Simulation summary

| Compound | Functional | Remark | Bond dissociation enthalpy at 298 K [kJ/mol] | Reaction entropy at 298 K and 1 bar [J/(mol K)] |
|---|---|---|---|---|
| gas-phase reaction Si(NEt2)4 → Si(NEt2)3 + NEt2 | PBE0-D3(BJ) | not checked against measurements | 383.6 | 254 |
| gas-phase reaction SiCpF3 → SiF3 + Cp | PBE0-D3(BJ) | not checked against measurements | 330.0 | 189 |